DFT results

Compound & Method & Remark & ΔE(terrace → step foot) [eV] \\
\hline
lone rhodium adatom at an A step on Rh(111) whose edge has magnesium in every second site & RPBE & the adatom is metastable, as it's lower once it enters or rearranges the surface; the added element's arrangement is assumed & -0.995 \\
stepped Cu(100) surface with a single Au adatom at a close-packed step & GGA-PBEsol & - & -0.361 \\